Computed values

Calculations on an O vacancy near the interface of SiO2 on 4H-SiC(11-20) (3.0 Å into the amorphous SiO2 from interface 2, at a site bonded to 2 Si) with TASK (remark: one site in one model; one charge is only metastable; the same calculation in HSE06 missed its lab check) yield a thermodynamic charge-state transition energy (+2/0) measured from the valence band top of 4H-SiC of -0.17 eV and a thermodynamic charge-state transition energy (+1/0) measured from the valence band top of 4H-SiC of -0.66 eV.